Simulation summary

At the DFT (r2SCAN) level, B<sub>2</sub>C<sub>2</sub>Ni<sub>2</sub>ScY in P4mm, tetragonal shows an absorptive part of the interband relative permittivity at 0.5 eV of 15, an absorptive part of the interband relative permittivity at 0.75 eV of 21, an absorptive part of the interband relative permittivity at 1 eV of 20, an absorptive part of the interband relative permittivity at 1.25 eV of 23, an absorptive part of the interband relative permittivity at 1.5 eV of 22 and an absorptive part of the interband relative permittivity at 2 eV of 21.
At the DFT (r2SCAN) level, In<sub>3</sub>Ir<sub>2</sub>PtY<sub>3</sub> in P-62m, hexagonal shows an absorptive part of the interband relative permittivity at 3 eV of 15 and an absorptive part of the interband relative permittivity at 5 eV of 7.3.
According to DFT (r2SCAN), Ga<sub>8</sub>Mg<sub>2</sub>Pd in P4/mmm, tetragonal has an absorptive part of the interband relative permittivity at 0.5 eV of 181, an absorptive part of the interband relative permittivity at 0.75 eV of 101, an absorptive part of the interband relative permittivity at 1 eV of 62, an absorptive part of the interband relative permittivity at 1.25 eV of 49, an absorptive part of the interband relative permittivity at 1.5 eV of 43 and an absorptive part of the interband relative permittivity at 2 eV of 28.
At the DFT (r2SCAN) level, InNb<sub>4</sub>Ta<sub>3</sub> in P4/mmm, tetragonal shows an absorptive part of the interband relative permittivity at 0.5 eV of 89, an absorptive part of the interband relative permittivity at 0.75 eV of 49, an absorptive part of the interband relative permittivity at 1 eV of 51, an absorptive part of the interband relative permittivity at 1.25 eV of 42, an absorptive part of the interband relative permittivity at 1.5 eV of 31 and an absorptive part of the interband relative permittivity at 2 eV of 21.
According to DFT (r2SCAN), Nb5Al2C3 in R-3m has an absorptive part of the interband relative permittivity at 0.5 eV of 39, an absorptive part of the interband relative permittivity at 0.75 eV of 31, an absorptive part of the interband relative permittivity at 1 eV of 27, an absorptive part of the interband relative permittivity at 1.25 eV of 22, an absorptive part of the interband relative permittivity at 1.5 eV of 28 and an absorptive part of the interband relative permittivity at 2 eV of 25.
According to DFT (r2SCAN), Ca<sub>2</sub>O<sub>2</sub>P<sub>3</sub>Sc<sub>4</sub> in I4/mmm, tetragonal has an absorptive part of the interband relative permittivity at 3 eV of 4.5 and an absorptive part of the interband relative permittivity at 5 eV of 8.1.
According to DFT (r2SCAN), SiTi<sub>3</sub> in Pm-3m, cubic has an absorptive part of the interband relative permittivity at 3 eV of 13 and an absorptive part of the interband relative permittivity at 5 eV of 12.
At the DFT (r2SCAN) level, MgNTiY<sub>2</sub> in P4/mmm, tetragonal shows an absorptive part of the interband relative permittivity at 0.5 eV of 35, an absorptive part of the interband relative permittivity at 0.75 eV of 21, an absorptive part of the interband relative permittivity at 1 eV of 20, an absorptive part of the interband relative permittivity at 1.25 eV of 18, an absorptive part of the interband relative permittivity at 1.5 eV of 15 and an absorptive part of the interband relative permittivity at 2 eV of 15.